Computed values

formula; symmetry; system; theory; result
MnCuNi2Al4; P4/mmm; -; MACE-MPA-0 (machine-learned potential); V/N 13 A^3/atom
Zr4NiGaN2; P-6m2; -1.5% biaxial strain in the (0001) plane; DFT-r2SCAN; "density of states within about 0.2 eV of the Fermi energy 0.666 states/eV per atom; E(ε) − E(0) 5.314 meV/atom; mean in-plane stress σ∥ (positive = tensile) -4.087 GPa"
In4GaScSb6; Pmm2; -; PET-OMAD-S (machine-learned potential); "VRH shear modulus G 15.21 GPa; E_Hill 40.84 GPa; Poisson's ratio (Voigt–Reuss–Hill average) 0.342; longitudinal sound speed in the polycrystalline material 3.436 km s⁻¹; speed of sound (shear waves, polycrystal) 1.683 km s⁻¹; Debye characteristic temperature from elastic data 174.4 K"
BaPdS3; P63/mmc; -; GW (G0W0 from r2SCAN); theoretical Eg 1.1 eV